Calculated properties

[DFT-r2SCAN] SmCrO3 (Pnma), bands: r2scan: width W of the frontier d bands = 1.69 eV, strongest hopping in the frontier d bands = 0.194 eV, spread of the frontier d orbitals' levels = 0.05 eV
[DFT-r2SCAN] clinopyroxene CaFeSi2O6, bands: r2scan: width W of the frontier d bands = 2.75 eV, strongest hopping in the frontier d bands = 0.188 eV, spread of the frontier d orbitals' levels = 2.30 eV